amorphous InGaZnO4 (cooled at 3 K/ps), In atom (bonded to 5 O; 3.97 Å from the defect) at an O vacancy (charge 0; the missing O was bonded to 1 In, 1 Ga and 2 Zn; nearest metals Zn at 1.4 Å, Zn at 1.7 Å, In at 2.3 Å, Ga at 2.7 Å and Ga at 3.1 Å); HSE06 on r²SCAN geometries (remark: such values missed their lab check, which had only other elements; a learned potential made the glass; includes a lasting rearrangement of the glass); quadrupole coupling constant C_Q of ¹¹⁵In -108 MHz